First-principles data

Task: estimate the hybrid DFT (HSE06) result for Zr4S7Te [R3m] (remark: without LO-TO splitting).
Answer: highest phonon wavenumber at q = 0 (without LO–TO splitting) 327 cm⁻¹

Task: estimate the DFT-PBEsol result for SO2 [Ama2].
Answer: density 2.443 g cm⁻³, average nearest-neighbor distance 1.525 Å, unit-cell edge length a 4.818 Å and average nearest-neighbor distance at the 3-coordinate S site 1.600 Å
Experimentally, SO2 (phase not stated) has a density of 1.928 g/cm³ (82 K).

Task: estimate the HISS result for Ge6SiC [P3m1, no. 156] (+1.5% (0001) biaxial strain).
Answer: cell volume per atom 19.8 Å³ per atom

Task: estimate the r²SCAN+D3(BJ) result for Lu4Sr3O9 [R3, no. 146].
Answer: heat of formation -3.56 eV/atom

Task: estimate the mBEEF result for Cu2Sc2Sr3O5Se2 [I4/mmm, no. 139] (remark: doubtful: it includes the strain energy of another functional's geometry).
Answer: heat of formation -2.59 eV/atom

Q: What does MACE-MPA-0 (machine-learned potential) give for Ni5Ag2 [I4/mmm, no. 139] (remark: without LO-TO splitting)?
A: The highest phonon wavenumber at q = 0 (without LO–TO splitting) is 247 cm⁻¹.

Task: estimate the r²SCAN+D3(BJ) result for Sr2TeBr2 [R-3m, no. 166] (uniaxial strain ε = +2.25% along [0001]).
Answer: cell volume per atom 37.5 Å³ per atom

Q: What does PBEsol+SOC give for VK2I3F [Immm, no. 71]?
A: The D(E) averaged from about 0.2 eV below to about 0.2 eV above E_F is 0.411 states/eV per atom, the highest spin moment of any atom is 2.629 μB and the maximum absolute local orbital moment is 0.032 μB.